| Formula | Symmetry | System | measured | Method | Remark | Theoretical E$_{gap}$ [eV] |
|---|---|---|---|---|---|---|
| NbCoP | Pnma, orthorhombic | (010) surface, 7.1 Å film | - | hybrid DFT (HSE06) | doubtful: the gap is so narrow that the bands may be crossed or inverted | 0.08 |
| ScNiGa$_2$ | Cmcm, orthorhombic | (001) surface, 6.4 Å film | - | hybrid DFT (HSE06) | - | 0.00 |
| CdSe | P42/mnm | (001) surface, 6.5 Å film | bulk CdSe (hexagonal, P63mc): band gap = 1.74 eV | HSEsol | - | 2.18 |
| HfPd$_2$Cu | I4/mmm, tetragonal | (100) surface, 9.8 Å film | - | HISS+SOC | - | 0.00 |
| AlSiO$_3$ | - | (10$\bar{1}$0) surface slab, about 8 Å thick (on the ordered crystal's own axes) | - | hybrid DFT (HSE06) | - | 5.09 |
| K$_2$Au$_2$ZrS$_4$ | C222, orthorhombic | - | - | DFT-PBEsol | - | 1.04 |
| TbNiSb$_2$ | P4/nmm, tetragonal | (100) surface, 4.3 Å film | - | PBEsol+SOC | - | 0.00 |
| La$_4$BiAs$_2$Te | P2/m, monoclinic | - | - | HSE12s | - | 0.00 |
| PbS | P6$_3$/mmc, hexagonal | - | PbS (phase not stated): band gap = 0.4 eV (195 K) | DFT (LDA) | - | 0.00 |
| BaPbCl$_4$ | P4/mmm, tetragonal | (101) surface, 4.1 Å film | - | optB88-vdW | - | 3.01 |
| V$_8$Mo$_3$ | C2/m, monoclinic | (001) surface, 11.3 Å film | - | hybrid DFT (HSE06) | - | 0.00 |
| MgSc$_2$B$_6$ | P6/mmm, hexagonal | (10$\bar{1}$0) surface, 14.0 Å film | - | HSEsol | - | 0.00 |
| TaRu$_3$ | R$\bar{3}$m, rhombohedral | (0001) surface, 21.9 Å film | - | hybrid DFT (HSE06) | - | 0.00 |
| Ni$_5$As | C2/m, monoclinic | (110) surface, 12.2 Å film | - | hybrid DFT (HSE06) | - | 0.00 |
| NiAs-type MgTe | P63/mmc | (11-20) surface, 6.3 Å film | bulk MgTe (phase not stated): band gap = 3.49 eV | revTPSS | - | 1.16 |
| Ru2Rh | P-3m1 | - | - | hybrid DFT (HSE06) | - | 0.00 |